DFT results

Pb4SnTe5 in I4/mmm was studied in MACE-MPA-0 (machine-learned potential), where its minimum optical phonon frequency ω_min at the Γ point (imaginary modes negative) equals -40.91 cm-1.

Within HISS, the (100) surface of Sr2MgIn2 in P4/mbm (15.8 Å film) is found to have a theoretical electronic band gap of 0.00 eV.

An Au_Pt center (8-fold site) in Y2HfPt3Si4 in P-4m2 (1 of 9 replaced) was studied in TM (remark: doubtful: it includes the strain energy of another functional's geometry), where its ΔE_sub equals 1.10 eV.

Ta2WO6 in P42/mnm was studied in PET-OMat-S (machine-learned potential) (remark: doubtful: it relaxed to a cell whose proportions differ from the given one's by over 8%), where its atomic volume equals 12.3 Å3/atom.

Within HSE06+D3, a 2D sheet of gallium sesquisulfide (Ga2S3) in Cmc21 (number of layers: 1) is found to have a theoretical electronic band gap of 3.00 eV. Experiment gives bulk Ga2S3 (Cc) a band gap of 2.8 eV.

Within DFT-r2SCAN, a TiVO4(010) slab in Imm2 (thickness t = 3.8 Å) (remark: doubtful) is found to have an IP of 4.97 eV.

A (100)-oriented film of MnNi4Ge (roughly 11 angstroms thick, using the ordered phase's crystallographic axes, outermost nickel atoms replaced by gold) was studied in DFT-PBEsol, where its density of states within about 0.2 eV of the Fermi energy equals 0.575 states/eV per atom, its spin polarization around the Fermi energy equals 3.60 % and its largest single-site spin moment (m_max) equals 3.446 Bohr magnetons.

Within rev-vdW-DF2, a 2D sheet of WMoSTe3 in P21/m (2-layer) is found to have a freestanding-film absorptance A(589 nm) of 24.57 % and a freestanding-film absorptance A(193 nm) of 15.38 %.

a ReFeP(010) slab in Pnma (thickness t = 5.6 Å) was studied in DFT-PBEsol, where its mean nearest-neighbor separation equals 2.247 Å, its film thickness t from the outermost nuclear positions equals 3.958 Å and its shortest interatomic distance equals 2.183 Å.

Fe3Co3Ni in I4mm was studied in DFT-r2SCAN, where its density of states within about 0.4 eV of the Fermi energy equals 0.630 states/eV per atom, its spin polarization around the Fermi energy equals -58.63 % and its largest single-site spin moment (m_max) equals 2.954 Bohr magnetons.

Within DFT-r2SCAN, Ni substituting for Pd (12-fold site) in Pd5HgAs in P4/mmm (1 in 20) (remark: doubtful: the average over energy may be far from the value at the Fermi level itself, and can even change the other way) is found to have a density of states within about 0.4 eV of the Fermi energy of 0.520 states/eV per atom.

Within PBEsol+D3(BJ), a Cd4HgSe2Te3(010) slab in R3m (thickness t = 4.5 Å) (remark: doubtful: it includes the strain energy of another functional's geometry) is found to have a specific surface energy of 0.44 J/m².

A neutral v_Sr center (site 3 of 3) in Sr6Sn2O in P21/c (36-atom supercell) was studied in DFT-HSE06, where its theoretical maximum gap around the Fermi energy equals 0.209 eV, its theoretical E_LUMO − E_HOMO equals 0.209 eV and its largest single-site spin moment (m_max) equals 0.032 Bohr magnetons.

Within B3LYP, Na substituting for Rb (site 1 of 3) in Rb3KAu2Sb2 in Pm (1 in 12) is found to have a theoretical maximum gap around the Fermi energy of 2.012 eV and a theoretical E_LUMO − E_HOMO of 2.012 eV.

The (100) surface of CsRbTlSb in Imm2 (9.2 Å film) was studied in DFT-PBEsol, where its specific surface energy equals 0.20 J/m².

Within DFT-HSE06, a LaRu2GeN(100) slab in Cmcm (thickness t = 5.9 Å) (remark: doubtful: it includes the strain energy of another functional's geometry) is found to have a specific surface energy of 1.79 J/m².